Computed values

[hybrid DFT (HSE06)] low quartz (SiO2), substitutional magnesium impurity at the silicon site next to a substitutional boron impurity at the silicon site, in its lowest form at each charge (remark: not checked against measurements): V_rel (q = -1, EF = VBM) = 17.7 Å³, relaxation volume in charge state -1 with the Fermi level at the conduction band minimum = 0.9 Å³, dE_f/dε_∥ ((001) biaxial strain, tension positive, charge state -1, EF = E_VBM) = -64 meV/%, lowest slope of formation energy vs. tensile strain among defect orientations, uniaxial stress along [100], charge -1, Fermi level at the valence band maximum = -82 meV/%, upper limit over orientations of the formation energy vs. tensile strain slope, uniaxial stress along [100], charge -1, Fermi energy at the valence band edge = 13 meV/%
[r2SCAN with half a core hole] amorphous In-Zn mixed oxide with a molar In-to-Zn ratio of 1:2, O atom (neighbours Zn at 1.85 Å (which has 3 O), Zn at 1.97 Å (4 O), In at 2.11 Å (5 O), In at 2.46 Å (6 O)), defect-free, quenched sample 7, rearranged to a lower form, 1 eV broadening, energy scale calibrated to ZnO's measured peak (remark: such values missed their lab check; a learned potential made the glass): O K-edge onset energy (σ = 0.25 Mb) = 531.25 eV, E_centroid (O K-edge XAS, 528–548 eV) = 538.70 eV, oxygen K-edge absorption peak energy (1st of 2 peaks) = 532.5 eV, O K-edge absorption peak energy (2nd of 2 peaks) = 537.7 eV